## Mn2Fe2OsF15 [R-3c, rhombohedral]
r²SCAN+U with spin-orbit coupling results
canting angle: 0.00 °
weak moment per magnetic atom: 0.000 μB

## InAlSn [Pmma]
DFT-r2SCAN results
volume: 23 Å³/atom